DFT (LDA) run on CaCuMg in P21/c, (010) facet, thickness t = 8.5 Å (remark: doubtful: it includes the strain energy of another functional's geometry) finished: γ_surf = 0.82 J/m^2
r2SCAN+D3(BJ) run on BiCs2I6In in R-3, (10-10) facet, thickness t = 5.1 Å finished: γ_surf = 0.19 J/m^2